DFT results

| crystal | space group | functional | remark | energy of mixing from AcSCl and AcSeCl in the F-43m structure [meV/atom] |
|---|---|---|---|---|
| Ac₂SeSCl₂ | P4̄m2, No. 115 | DFT-HSE06 | doubtful: it includes the strain energy of another functional's geometry | 3.259 |